DFT results

[PBE0@PBE] MoWS2Se2 (Cm), nanosheet, layer count 2 (remark: doubtful): E_vac − E_CBM = 3.4 eV
[DFT (PBEsol)] Hf5C2N3 (I4/mmm): cell parameter a = 3.212 Å, lattice constant c = 22.72 Å, volumetric mass density = 13.58 g/cm3, average nearest-neighbor distance ⟨dNN⟩ = 2.260 Å, minimum interatomic distance = 2.248 Å
[r2SCAN+SOC] LuYSe2F2(11-20) surface (R-3m), 6.1 Å thick film (remark: doubtful: it includes the strain energy of another functional's geometry): γ_surf = 0.9 J/m²
[HSE03] HfWO4 (P21), (100) surface, 9.8 Å film: E_vac − E_CBM = 4.3 eV
[SevenNet-l3i5 (machine-learned potential)] Fe2Hf (Fd-3m), Ta_Hf center, on 1 of 8 sublattice sites: substitution energy = 0.5 eV
[DFT (PBE)] Al2GaInN4 (P-42m), neutral F_i center, simulation box of 32 atoms: calculated largest eigenvalue gap in the neighborhood of the Fermi level = 1.798 eV, calculated energy of the lowest unoccupied state relative to the highest occupied state = 0.000 eV
[DFT (PBEsol)] AgCo(11-20) surface (P-6m2), 6.7 Å thick film: WF = 4.4 eV
[HSE06@PBE] La3Cs3Si2I4 (Cc), neutral V_Si center (site 1 of 2), simulation box of 24 atoms: total spin moment ms of the cell = 2 μB, largest local spin magnetic moment μ_spin = 0.141 μB
[DFT-LDA] Pt2Se2TeS (Pm): density of states within about 0.4 eV of the Fermi energy = 0.290 states/eV per atom
[MACE-MPA-0+D3(BJ) (machine-learned potential)] beta-cristobalite SiO2 (I-42d), neutral O vacancy, 24-atom cell, O-rich: energy of formation = 5.7 eV
[DFT-LDA] Ge4SSeTe2 (Pm): volume per atom = 23 Å3/atom
[PET-MAD-S 1.6+D3(BJ) (machine-learned potential)] ordered Bi2Te2.5Se0.5 (R3m): bulk modulus B0 = 30 GPa
[PBE+D3(BJ)] SnReS4 (P-6m2): cell parameter a = 3.412 Å, lattice constant c = 11.65 Å
[HSE06@PBE] CdZnCl4 (C2/m), sheet, 2 layers: calculated minimum direct band gap = 5.319 eV
[DFT (PBE)] AgBiSeTe (R3m), neutral Bi_Ag center, simulation box of 28 atoms: avg. 1NN radial relaxation around the defect (+ outward, − inward) = 0.099 Å, displacement d_max of the most displaced host atom = 0.132 Å
[DFT (PBEsol)] Ga2AlInO6 (Cm), neutral V_Ga center (site 2 of 2), 30 atoms per supercell, pure elements as reference: energy of formation = 9.1 eV